{"formula": "Ru", "sg": "P6_3/mmc", "case": "brittle cleavage along a (0001) sheet of Au solutes occupying Ru lattice sites, 1 Au per 4 primitive in-plane unit cells (planar density 3.95 × 10¹⁴ cm⁻²), electrically neutral cell, fracture plane between layers initially 2.13 Å apart", "xc": "PBEsol on rescaled r2SCAN geometries", "remark": "not checked against measurements", "change in work of separation per Au solute atom vs. the undoped crystal, without surface relaxation [eV]": -1.58, "ideal cleavage strength (rigid separation, estimated at the opening where the r2SCAN stress peaks) [GPa]": 36.8, "relative change in cohesive strength vs. the pure crystal (estimated at the r2SCAN peak-stress separation) [%]": -12.6}